{"formula": "RuMo3V4", "sg": "P4/mmm", "xc": "PBEsol+SOC", "N(E) within ~0.2 eV of EF [states/eV per atom]": 0.636}